First-principles data

Task: estimate the r2SCAN, harmonic result for tetragonal yttrium tetraboride (YB₄) (P4/mbm) (element: Y).
Answer: r2SCAN rms vibrational amplitude of Y per Cartesian direction at 298 K 0.062 Å